Simulation summary

Co4NiAl5 in P4/mmm / DFT-PBEsol / B<sub>0</sub>: 189 GPa
Ba<sub>2</sub>Zn<sub>2</sub>SeS<sub>3</sub> in Pm, No. 6 / MACE-MPA-0 (machine-learned potential) / B<sub>0</sub>: 22 GPa
Ru5Ir3AgCu in P3m1 / PET-OMat-S (machine-learned potential) / B<sub>0</sub>: 243 GPa
MgV<sub>4</sub>GaC<sub>2</sub> in P-6m2, No. 187 / DFT-PBEsol / B<sub>0</sub>: 151 GPa